## trigonal SnSiC2 (space group P3m1, trigonal), neutral antisite tin on the silicon sublattice (site 3 of 3), 36-atom cell, from the pure elements
PET-OMat-S (machine-learned potential) results
defect formation energy: 1.42 eV

## B20 manganese monosilicide, neutral antisite silicon on the manganese sublattice, 32-atom cell, Mn-rich
PET-OMat-S (machine-learned potential) results
defect formation energy: 2.68 eV

## ThRu3B2 (space group P6/mmm), neutral Ru-on-B antisite, 36-atom cell, from the pure elements
PBEsol results
defect formation energy: 4.22 eV

## rhombohedral CsLaS2 (space group R-3m, rhombohedral), neutral vacant sulfur site, under +2% of biaxial strain in the (0001) plane (on the ordered crystal's own axes), 28-atom cell, from the pure elements
MACE-MPA-0 (machine-learned potential) results
defect formation energy: 3.99 eV